Relaxed structures from a DFT study of interstitial H near the interface of orthorhombic HfO2(100) on amorphous SiO2

They can include metastable forms and reference structures, such as a clean host or a free molecule. Learned potentials proposed many of the starting structures, and made any amorphous part.

A periodic cell (HHf50O174Si37, charge +1), relaxed in r2SCAN:
262
Lattice="11.2608 0 0 0.0512 11.2991 0 0 0 25.829" pbc="T T T"
O 9.624 7.983 0.001
O 11.146 10.237 0.024
O 6.692 1.083 0.135
O 2.849 6.026 0.165
O 4.912 7.655 0.209
O 9.257 1.909 0.303
O 0.313 6.761 0.327
O 7.216 8.846 0.272
O 4.836 4.139 0.435
O 2.433 10.927 0.391
Hf 2.4 1.845 0.934
Hf 9.061 4.114 0.943
Hf 1.069 4.951 0.93
Hf 3.528 9.302 1.081
Hf 11.24 8.584 1.169
Hf 6.795 10.695 1.244
Hf 4.602 5.887 1.269
Hf 10.417 0.615 1.426
Hf 5.869 2.788 1.351
Hf 8.184 7.382 1.398
O 8.747 10.697 1.744
O 4.218 1.584 1.779
O 10.854 3.683 1.835
O 6.537 6.181 1.876
O 1.837 8.417 1.893
O 0.943 1.091 2.448
O 7.668 3.316 2.421
O 2.014 3.397 2.425
O 5.317 10.049 2.396
O 9.889 7.899 2.544
O 8.849 5.585 2.568
O 4.144 7.88 2.638
O 6.463 1.011 2.719
O 3.236 5.565 2.669
O 10.992 10.189 2.664
O 0.722 6.092 2.949
O 7.477 8.612 3.005
O 3.013 10.662 3.02
O 9.76 1.609 3.12
O 5.295 3.953 3.058
Hf 4.592 0.505 3.588
Hf 0.26 2.837 3.597
Hf 7.024 5.086 3.633
Hf 2.408 7.29 3.596
Hf 9.233 9.657 3.693
Hf 5.625 8.549 3.947
Hf 7.913 1.805 4.009
Hf 3.418 4.047 4.003
Hf 10.259 6.273 3.996
Hf 1.255 10.832 3.962
O 3.466 1.944 4.451
O 10.284 4.209 4.513
O 5.789 6.481 4.484
O 1.238 8.739 4.498
O 8.055 11.044 4.521
O 0.498 1.28 5.017
O 9.521 8.071 5.04
O 5.036 10.307 5.008
O 7.263 3.553 5.067
O 2.728 5.797 5.114
O 1.659 3.529 5.2
O 8.421 5.802 5.193
O 3.913 8.041 5.235
O 10.662 10.334 5.241
O 6.14 1.289 5.304
O 4.636 4.229 5.736
O 0.151 6.497 5.726
O 6.9 8.776 5.689
O 2.438 11.029 5.72
O 9.106 2.007 5.769
Hf 2.289 1.783 6.245
Hf 0.067 8.594 6.237
Hf 9.065 4.065 6.268
Hf 4.547 6.312 6.251
Hf 6.815 10.842 6.254
Hf 10.314 0.615 6.585
Hf 5.833 2.858 6.649
Hf 1.345 5.103 6.627
Hf 8.079 7.391 6.564
Hf 3.629 9.626 6.584
O 10.891 3.925 7.149
O 6.389 6.184 7.118
O 1.903 8.5 7.122
O 4.107 1.714 7.169
O 8.629 10.766 7.153
O 0.822 1.119 7.587
O 9.855 7.927 7.623
O 5.383 10.188 7.629
O 7.614 3.413 7.743
O 3.138 5.618 7.682
O 8.749 5.654 7.804
O 4.264 7.921 7.834
O 10.992 10.16 7.797
O 6.494 1.139 7.948
O 1.981 3.352 7.882
O 0.76 6.22 8.336
O 7.494 8.506 8.336
O 9.723 1.703 8.435
O 5.244 3.919 8.439
O 3.056 10.744 8.37
Hf 2.488 7.397 8.844
Hf 9.18 9.692 8.848
Hf 4.705 0.615 8.916
Hf 0.196 2.832 8.897
Hf 6.918 5.19 8.88
Hf 10.164 6.412 9.133
Hf 1.208 10.767 9.131
Hf 7.889 1.892 9.323
Hf 3.385 4.028 9.283
Hf 5.672 8.655 9.259
O 1.187 8.71 9.646
O 5.676 6.554 9.694
O 10.274 4.308 9.76
O 3.492 1.936 9.933
O 8.189 11.194 9.924
O 0.604 1.196 10.108
O 2.704 5.814 10.232
O 9.543 8.125 10.217
O 5.15 10.412 10.221
O 10.649 10.323 10.335
O 8.383 5.927 10.354
O 7.248 3.706 10.507
O 3.859 8.162 10.501
O 6.105 1.443 10.592
O 1.578 3.523 10.567
O 4.554 4.253 11.024
O 11.222 6.497 11.004
O 6.96 8.878 10.97
O 9.111 2.187 11.147
O 2.266 10.813 11.109
Hf 9.11 4.229 11.389
Hf 4.424 6.383 11.41
Hf 0.107 8.601 11.416
Hf 2.18 1.551 11.47
Hf 6.722 10.898 11.628
Hf 9.991 0.394 11.667
Hf 1.251 5.252 11.82
Hf 8.187 7.482 11.808
Hf 5.813 3.026 11.984
O 6.316 6.231 12.185
O 1.814 8.188 12.26
Hf 3.341 9.46 12.274
O 10.846 3.958 12.474
O 8.45 11.044 12.549
O 0.312 1.452 12.626
O 3.016 5.793 12.812
O 3.546 1.08 12.883
O 8.649 5.618 12.947
O 9.851 8.076 12.876
O 10.943 10.227 12.898
O 5.18 10.381 13.04
O 6.149 1.302 13.119
O 4.612 7.731 13.126
O 1.93 3.28 13.211
Si 0.324 2.863 13.394
O 7.284 8.177 13.518
O 4.578 3.458 13.57
O 7.393 3.634 13.62
Si 6.068 7.164 13.563
Si 4.828 0.544 13.738
O 0.799 5.835 13.743
Si 10.298 9.198 13.998
O 2.7 9.861 14.127
H 7.257 2.885 14.226
Si 3.189 3.517 14.35
Si 7.816 5.17 14.269
Si 2.275 6.114 14.298
O 6.461 6.002 14.675
O 0.321 8.672 14.807
O 11.035 2.733 14.857
Si 1.892 8.915 15.145
O 9.172 9.565 15.098
O 2.885 4.88 15.154
O 2.566 7.436 15.151
O 4.79 0.702 15.365
O 2.87 2.345 15.428
O 8.755 5.054 15.548
O 0.426 0.326 15.934
Si 11.066 1.789 16.171
Si 4.111 1.846 16.336
O 9.503 1.588 16.546
O 5.055 3.181 16.497
O 9.549 7.392 16.515
Si 9.203 8.978 16.628
O 1.824 9.527 16.661
Si 9.467 5.816 16.808
O 10.857 5.044 17.099
Si 0.612 10.495 17.117
O 7.493 3.098 17.223
O 0.589 2.634 17.299
O 7.774 9.18 17.412
O 10.44 9.741 17.36
Si 6.043 3.607 17.714
O 3.691 1.411 17.842
Si 8.678 2.181 17.802
Si 11.089 3.798 18.129
O 6.126 5.176 18.13
O 8.672 5.574 18.172
O 0.9 0.011 18.475
O 8.015 0.969 18.619
O 9.713 3.09 18.662
Si 7.058 8.93 18.879
O 5.579 2.763 19.006
Si 7.346 5.826 19.024
O 5.44 9.051 19.15
Si 4.267 1.867 19.312
O 7.317 7.401 19.283
O 0.704 4.261 19.373
O 1.244 6.869 19.665
Si 8.421 0.117 19.931
O 7.76 9.972 19.898
Si 0.34 10.935 19.927
O 0.528 9.35 20.032
O 10.051 11.274 19.979
O 4.731 0.558 20.109
O 3.302 2.684 20.346
O 7.471 5.088 20.445
Si 1.163 5.414 20.375
O 3.058 8.701 20.373
Si 1.521 8.211 20.538
Si 4.664 8.772 20.571
O 2.639 5.12 20.931
O 0.99 0.452 21.112
O 8 0.96 21.217
O 5.089 4.367 21.171
O 5.179 7.423 21.314
Si 3.578 3.916 21.403
Si 4.693 0.182 21.689
Si 6.573 4.633 21.706
O 0.171 5.496 21.655
O 5.039 9.906 21.671
O 1.047 7.926 22.068
O 3.269 0.465 22.337
O 7.208 3.28 22.29
Si 7.244 1.682 22.41
Si 1.696 0.676 22.53
O 5.764 1.051 22.528
O 6.462 5.777 22.85
Si 0.427 6.611 22.808
Si 5.434 7.032 22.869
O 3.399 3.671 23.003
O 1.397 2.153 23.125
O 4.047 6.714 23.623
O 1.244 10.895 23.642
O 10.325 6.762 23.656
O 6.146 8.236 23.716
O 8.099 1.399 23.763
O 1.581 6.207 23.852
Si 2.523 2.855 24.1
Si 2.787 6.964 24.641
O 3.317 1.741 24.942
Si 7.895 1.923 25.25
Si 10.121 6.432 25.242
O 2.608 8.49 25.152
Si 5.848 8.69 25.218
Si 1.137 11.076 25.226
O 1.875 3.583 25.461
O 10.616 4.777 25.491
O 7.398 3.422 25.611
O 5.177 10.113 25.61
O 0.579 1.245 25.751
O 8.578 5.887 25.798

A periodic cell (HHf50O174Si37, net moment 1 μB), relaxed in r2SCAN:
262
Lattice="11.2608 0 0 0.0512 11.2991 0 0 0 25.829" pbc="T T T"
O 9.643 7.982 0.011
O 11.162 10.228 0.033
O 6.704 1.081 0.136
O 2.873 6.018 0.161
O 4.934 7.642 0.216
O 9.269 1.907 0.301
O 0.341 6.77 0.327
O 7.235 8.847 0.27
O 4.852 4.14 0.42
O 2.447 10.921 0.391
Hf 2.403 1.843 0.947
Hf 9.074 4.119 0.952
Hf 1.091 4.962 0.96
Hf 3.545 9.297 1.091
Hf 11.251 8.581 1.191
Hf 4.616 5.875 1.287
Hf 6.804 10.694 1.254
Hf 10.424 0.614 1.438
Hf 5.875 2.791 1.353
Hf 8.195 7.383 1.405
O 8.755 10.703 1.749
O 4.224 1.589 1.783
O 10.866 3.684 1.841
O 6.555 6.18 1.87
O 1.854 8.417 1.889
O 7.672 3.316 2.415
O 2.018 3.391 2.431
O 5.319 10.048 2.398
O 0.95 1.088 2.455
O 8.861 5.584 2.568
O 4.155 7.874 2.644
O 9.893 7.9 2.555
O 6.468 1.01 2.716
O 3.211 5.563 2.655
O 10.995 10.191 2.676
O 0.721 6.101 2.945
O 5.29 3.986 3.033
O 7.482 8.621 3.001
O 3.018 10.663 3.028
O 9.767 1.613 3.12
Hf 4.599 0.508 3.603
Hf 0.263 2.837 3.611
Hf 7.036 5.09 3.638
Hf 2.419 7.295 3.613
Hf 9.24 9.656 3.716
Hf 7.919 1.804 4.014
Hf 3.418 4.054 4.009
Hf 10.266 6.275 4.012
Hf 5.636 8.552 3.964
Hf 1.26 10.833 3.982
O 3.473 1.953 4.454
O 10.293 4.209 4.516
O 5.801 6.486 4.477
O 1.239 8.742 4.495
O 8.06 11.045 4.533
O 0.5 1.284 5.032
O 7.266 3.549 5.044
O 9.525 8.069 5.046
O 5.042 10.31 5.019
O 2.733 5.799 5.108
O 1.664 3.533 5.206
O 8.428 5.799 5.192
O 3.922 8.04 5.238
O 6.134 1.288 5.286
O 10.665 10.336 5.258
O 4.644 4.237 5.719
O 0.163 6.5 5.722
O 6.912 8.779 5.695
O 2.447 11.035 5.722
O 9.11 2.003 5.765
Hf 2.284 1.789 6.262
Hf 9.063 4.064 6.28
Hf 4.562 6.31 6.267
Hf 0.067 8.593 6.257
Hf 6.817 10.859 6.276
Hf 10.315 0.627 6.624
Hf 5.824 2.853 6.644
Hf 1.357 5.107 6.643
Hf 8.079 7.383 6.585
Hf 3.634 9.629 6.598
O 6.402 6.182 7.115
O 1.911 8.507 7.115
O 4.101 1.7 7.168
O 10.893 3.934 7.161
O 8.629 10.777 7.185
O 0.846 1.111 7.612
O 9.853 7.933 7.63
O 5.394 10.181 7.646
O 7.577 3.422 7.684
O 3.146 5.622 7.672
O 8.778 5.638 7.801
O 4.264 7.922 7.83
O 10.996 10.161 7.812
O 6.506 1.137 7.921
O 1.976 3.366 7.905
O 0.766 6.252 8.314
O 7.494 8.508 8.339
O 9.742 1.722 8.425
O 5.219 3.894 8.424
O 3.068 10.739 8.368
Hf 2.497 7.384 8.848
Hf 4.726 0.627 8.907
Hf 0.179 2.872 8.928
Hf 6.955 5.138 8.899
Hf 9.177 9.691 8.865
Hf 1.225 10.785 9.131
Hf 10.181 6.392 9.162
Hf 3.409 4.004 9.329
Hf 5.675 8.614 9.27
Hf 7.896 1.974 9.364
O 1.223 8.73 9.64
O 5.662 6.533 9.671
O 3.471 1.9 9.925
O 10.439 4.389 9.862
O 8.271 11.195 10.069
O 0.531 1.197 10.153
O 2.686 5.797 10.221
O 9.549 8.129 10.22
O 5.099 10.395 10.24
O 8.372 5.935 10.337
O 10.674 10.314 10.326
O 7.081 3.705 10.511
O 3.851 8.138 10.513
O 6.094 1.411 10.561
O 1.615 3.481 10.611
O 6.965 8.917 10.942
O 11.285 6.583 10.994
O 4.539 4.252 11.075
O 2.246 10.817 11.107
O 9.076 2.158 11.181
Hf 8.971 4.202 11.401
Hf 4.425 6.344 11.416
Hf 0.139 8.622 11.401
Hf 2.178 1.561 11.489
Hf 6.636 10.926 11.545
Hf 10.062 0.439 11.594
Hf 1.188 5.226 11.802
Hf 8.211 7.502 11.805
Hf 5.864 3.045 12.123
O 6.347 6.333 12.128
O 1.806 8.24 12.313
Hf 3.354 9.457 12.257
O 10.791 3.96 12.483
O 0.296 1.47 12.628
O 8.424 11.07 12.675
O 2.965 5.792 12.793
O 3.51 1.048 12.906
O 8.739 5.778 12.919
O 9.879 8.144 12.864
O 10.923 10.31 12.908
O 5.171 10.35 13.037
O 6.122 1.231 13.091
O 4.595 7.713 13.136
O 1.887 3.274 13.244
O 7.434 3.765 13.248
Si 0.273 2.881 13.403
Si 6.083 7.206 13.538
O 7.274 8.255 13.505
O 4.536 3.439 13.624
H 8.374 10.923 13.632
Si 4.8 0.51 13.74
O 0.757 5.847 13.73
Si 10.346 9.231 13.986
Si 7.807 5.131 14.103
O 2.749 9.872 14.144
Si 2.237 6.115 14.277
Si 3.138 3.512 14.379
O 6.481 6.001 14.592
O 0.346 8.721 14.817
O 10.991 2.702 14.866
O 2.55 7.428 15.144
Si 1.929 8.925 15.143
O 9.196 9.636 15.072
O 2.826 4.885 15.159
O 4.766 0.685 15.367
O 8.718 4.991 15.432
O 2.828 2.333 15.456
O 0.407 0.314 15.951
Si 11.04 1.776 16.186
Si 4.087 1.831 16.333
O 9.5 7.378 16.378
O 5.015 3.172 16.497
O 9.487 1.554 16.59
Si 9.203 8.962 16.584
Si 9.403 5.788 16.669
O 1.85 9.528 16.666
O 10.801 5.043 17.026
Si 0.615 10.47 17.116
O 7.467 3.107 17.233
O 0.557 2.642 17.306
O 10.453 9.681 17.346
O 7.778 9.175 17.378
Si 6.011 3.611 17.692
O 3.682 1.391 17.847
Si 8.651 2.199 17.813
O 8.609 5.601 18.049
Si 11.051 3.834 18.092
O 6.07 5.186 18.096
O 0.954 11.283 18.477
O 7.982 1.003 18.656
O 9.683 3.132 18.655
Si 7.063 8.931 18.851
O 5.553 2.782 19
Si 7.317 5.828 18.952
O 5.45 9.077 19.145
Si 4.258 1.868 19.308
O 0.671 4.334 19.322
O 7.298 7.399 19.251
O 1.281 6.909 19.671
Si 8.419 0.117 19.931
O 7.792 9.957 19.866
Si 0.338 10.947 19.934
O 10.001 0.005 19.954
O 4.738 0.567 20.112
O 0.516 9.365 20.079
O 3.292 2.674 20.353
O 7.459 5.078 20.37
Si 1.165 5.443 20.354
O 3.071 8.758 20.387
Si 1.542 8.242 20.56
Si 4.682 8.804 20.574
O 2.632 5.109 20.91
O 0.98 0.474 21.118
O 5.082 4.367 21.171
O 7.993 0.9 21.252
O 5.179 7.446 21.311
Si 3.572 3.912 21.402
O 0.178 5.526 21.64
Si 4.698 0.201 21.694
Si 6.585 4.636 21.653
O 5.08 9.931 21.675
O 1.085 7.936 22.089
O 7.238 3.285 22.227
O 3.264 0.452 22.331
Si 7.245 1.691 22.407
Si 1.694 0.681 22.537
O 5.749 1.097 22.532
O 6.499 5.787 22.793
Si 0.454 6.617 22.814
Si 5.456 7.03 22.858
O 3.392 3.674 23.003
O 1.4 2.157 23.134
O 4.078 6.689 23.618
O 1.244 10.898 23.647
O 10.354 6.766 23.664
O 6.163 8.227 23.719
O 8.097 1.426 23.762
O 1.611 6.196 23.844
Si 2.526 2.859 24.113
Si 2.818 6.953 24.64
O 3.321 1.74 24.944
O 2.646 8.482 25.139
Si 5.863 8.68 25.224
Si 1.148 11.071 25.235
Si 7.903 1.929 25.258
Si 10.144 6.435 25.253
O 1.884 3.583 25.476
O 10.638 4.784 25.506
O 7.41 3.427 25.614
O 5.19 10.105 25.611
O 0.587 1.24 25.757
O 8.596 5.89 25.797

A periodic cell (HHf50O174Si37, net moment 1 μB), relaxed in r2SCAN:
262
Lattice="11.2608 0 0 0.0512 11.2991 0 0 0 25.829" pbc="T T T"
O 9.633 7.981 0.006
O 11.153 10.229 0.029
O 6.694 1.079 0.134
O 2.863 6.019 0.165
O 4.924 7.641 0.212
O 9.261 1.906 0.301
O 0.329 6.767 0.328
O 7.225 8.845 0.267
O 4.844 4.141 0.418
O 2.438 10.921 0.392
Hf 2.395 1.843 0.947
Hf 9.065 4.116 0.948
Hf 1.08 4.958 0.957
Hf 3.535 9.296 1.089
Hf 11.242 8.582 1.186
Hf 5.867 2.79 1.349
Hf 4.608 5.875 1.287
Hf 6.797 10.692 1.251
Hf 10.416 0.613 1.436
Hf 8.187 7.381 1.401
O 8.749 10.702 1.741
O 4.215 1.59 1.782
O 10.857 3.681 1.839
O 6.548 6.18 1.866
O 1.843 8.418 1.889
O 7.665 3.314 2.412
O 2.01 3.391 2.428
O 5.31 10.049 2.394
O 0.942 1.087 2.456
O 8.855 5.583 2.566
O 4.145 7.872 2.635
O 9.886 7.897 2.551
O 6.458 1.012 2.712
O 3.207 5.563 2.659
O 10.989 10.19 2.67
O 0.714 6.096 2.945
O 5.283 3.983 3.032
O 7.474 8.62 2.994
O 3.009 10.662 3.029
O 9.761 1.609 3.122
Hf 4.589 0.509 3.6
Hf 0.257 2.834 3.61
Hf 7.028 5.089 3.633
Hf 2.409 7.295 3.61
Hf 9.234 9.653 3.707
Hf 7.911 1.8 4.011
Hf 3.408 4.053 4.008
Hf 10.26 6.272 4.011
Hf 5.624 8.55 3.952
Hf 1.251 10.832 3.98
O 3.463 1.952 4.455
O 10.285 4.204 4.514
O 5.788 6.486 4.467
O 1.228 8.741 4.495
O 8.043 11.04 4.512
O 0.493 1.284 5.036
O 7.258 3.547 5.041
O 9.52 8.071 5.042
O 5.029 10.307 5.011
O 2.725 5.799 5.113
O 1.654 3.535 5.202
O 8.424 5.797 5.187
O 3.905 8.046 5.223
O 6.133 1.283 5.285
O 10.66 10.341 5.25
O 4.635 4.236 5.718
O 0.154 6.493 5.728
O 6.898 8.77 5.683
O 2.431 11.035 5.728
O 9.103 1.996 5.774
Hf 2.272 1.792 6.265
Hf 9.054 4.059 6.272
Hf 4.544 6.318 6.255
Hf 0.052 8.593 6.256
Hf 6.809 10.835 6.254
Hf 10.307 0.612 6.62
Hf 5.808 2.855 6.629
Hf 1.346 5.101 6.648
Hf 8.069 7.376 6.58
Hf 3.611 9.624 6.592
O 6.39 6.169 7.095
O 1.9 8.484 7.112
O 8.635 10.765 7.138
O 4.097 1.709 7.16
O 10.881 3.937 7.172
O 0.823 1.113 7.633
O 9.857 7.89 7.622
O 5.372 10.183 7.634
O 7.587 3.397 7.682
O 3.151 5.608 7.688
O 8.743 5.614 7.814
O 4.266 7.917 7.82
O 10.983 10.147 7.813
O 6.481 1.123 7.912
O 1.979 3.354 7.896
O 7.483 8.496 8.321
O 5.235 3.913 8.423
O 0.761 6.208 8.355
O 3.042 10.747 8.371
O 9.708 1.734 8.484
Hf 2.497 7.385 8.839
Hf 4.685 0.617 8.917
Hf 0.173 2.862 8.926
Hf 6.906 5.174 8.878
Hf 9.139 9.684 8.854
Hf 10.154 6.368 9.143
Hf 1.193 10.784 9.147
Hf 7.82 1.889 9.261
Hf 3.4 4.026 9.305
Hf 5.662 8.673 9.254
O 1.219 8.717 9.639
O 5.679 6.567 9.669
O 10.224 4.254 9.849
O 3.478 1.934 9.92
O 8.147 11.197 9.859
O 0.511 1.209 10.187
O 9.566 8.109 10.197
O 5.118 10.428 10.245
O 2.711 5.817 10.251
O 7.316 3.676 10.412
O 8.36 5.967 10.384
O 10.654 10.282 10.356
O 3.87 8.168 10.493
O 6.129 1.463 10.591
O 1.588 3.526 10.595
O 6.981 8.93 10.928
O 4.62 4.286 11.03
O 11.237 6.493 11.012
O 2.248 10.834 11.109
Hf 4.452 6.388 11.401
Hf 0.149 8.558 11.396
Hf 2.195 1.573 11.49
O 9.029 2.157 11.45
Hf 9.001 4.357 11.515
Hf 6.739 10.928 11.601
Hf 10.187 0.347 11.72
Hf 1.272 5.251 11.837
Hf 8.207 7.566 11.803
H 8.405 1.88 12.147
Hf 5.878 3.071 12.073
O 6.372 6.349 12.141
Hf 3.371 9.479 12.248
O 1.846 8.189 12.262
O 10.827 3.984 12.501
O 8.516 11.105 12.476
O 0.377 1.489 12.698
O 3.049 5.798 12.824
O 3.543 1.083 12.898
O 9.876 8.181 12.853
O 8.775 5.839 12.989
O 11.049 10.267 12.958
O 5.189 10.386 13.031
O 6.161 1.287 13.099
O 4.618 7.759 13.114
O 1.931 3.341 13.242
O 7.477 3.827 13.2
Si 0.326 2.918 13.432
Si 6.092 7.238 13.54
O 7.28 8.285 13.512
O 4.586 3.461 13.598
Si 4.84 0.546 13.73
O 0.83 5.863 13.76
Si 10.354 9.225 14.015
Si 7.804 5.172 14.139
O 2.721 9.873 14.112
Si 2.312 6.133 14.303
Si 3.197 3.539 14.374
O 6.473 6.031 14.605
O 0.356 8.659 14.825
O 11.034 2.747 14.891
Si 1.933 8.926 15.139
O 9.221 9.597 15.107
O 2.909 4.904 15.181
O 2.614 7.453 15.158
O 4.787 0.702 15.359
O 2.86 2.355 15.435
O 8.694 4.991 15.47
O 0.407 0.316 15.95
Si 11.054 1.784 16.191
Si 4.105 1.841 16.329
O 9.517 7.355 16.431
O 5.034 3.181 16.504
O 9.496 1.577 16.576
Si 9.225 8.947 16.611
Si 9.408 5.77 16.712
O 1.863 9.546 16.654
O 10.8 5.007 17.04
Si 0.624 10.475 17.119
O 0.575 2.622 17.329
O 7.479 3.106 17.256
O 7.802 9.161 17.408
O 10.477 9.671 17.369
Si 6.022 3.609 17.711
O 3.683 1.4 17.837
Si 8.661 2.185 17.817
Si 11.059 3.807 18.115
O 6.084 5.182 18.124
O 8.626 5.574 18.096
O 0.965 11.286 18.481
O 7.995 0.974 18.639
O 9.695 3.099 18.679
Si 7.077 8.92 18.872
O 5.557 2.769 19.01
Si 7.328 5.819 18.989
O 5.459 9.057 19.148
Si 4.253 1.863 19.306
O 0.678 4.316 19.339
O 7.318 7.39 19.281
O 1.272 6.897 19.672
Si 8.424 0.111 19.933
O 7.785 9.956 19.893
Si 0.344 10.942 19.934
O 10.057 11.289 19.959
O 4.72 0.554 20.105
O 0.526 9.36 20.077
O 3.29 2.674 20.351
O 7.465 5.071 20.406
Si 1.166 5.434 20.363
O 3.073 8.736 20.381
Si 1.542 8.231 20.559
Si 4.683 8.787 20.572
O 2.636 5.11 20.916
O 0.984 0.471 21.117
O 8.002 0.925 21.237
O 5.084 4.358 21.176
O 5.181 7.432 21.313
Si 3.572 3.909 21.404
O 0.177 5.516 21.647
Si 4.692 0.189 21.688
Si 6.58 4.628 21.68
O 5.07 9.918 21.672
O 1.083 7.928 22.088
O 3.265 0.45 22.336
O 7.228 3.279 22.261
Si 7.246 1.682 22.409
Si 1.694 0.678 22.538
O 5.754 1.078 22.519
O 6.483 5.778 22.819
Si 0.448 6.612 22.816
Si 5.446 7.026 22.865
O 3.39 3.671 23.004
O 1.398 2.155 23.133
O 4.063 6.694 23.618
O 1.241 10.896 23.646
O 10.346 6.765 23.662
O 6.154 8.227 23.718
O 8.094 1.405 23.764
O 1.601 6.192 23.85
Si 2.523 2.857 24.113
Si 2.807 6.953 24.643
O 3.316 1.739 24.946
O 2.631 8.482 25.142
Si 5.854 8.68 25.223
Si 1.14 11.071 25.234
Si 7.897 1.923 25.255
Si 10.135 6.432 25.25
O 1.877 3.582 25.474
O 10.629 4.782 25.502
O 7.403 3.423 25.607
O 5.181 10.104 25.609
O 0.58 1.24 25.755
O 8.588 5.887 25.794
